{"formula": "Cs2ScCl5", "sg": "P4/mmm", "xc": "WC", "formation energy per atom [eV atom⁻¹]": -2.3}
{"formula": "rhombohedral Au2PtZn4", "sg": "R-3m", "xc": "MS-B86bl", "remark": "doubtful: it includes the strain energy of another functional's geometry", "formation energy per atom [eV atom⁻¹]": -0.3}